First-principles data

CuAl in P3m1; PBE (remark: doubtful); mean Fermi velocity: 7.376 10⁵ m/s